| Compound | Symmetry | Method | Result |
|---|---|---|---|
| La₂BiN | P4/nmm, No. 129 | r2SCAN+rVV10 | cell volume per atom 27.5 A^3/atom |
| Na4CdP2 | R-3m | hybrid DFT (HSE06) | magnetic moment per atom 0.00 Bohr magnetons per atom |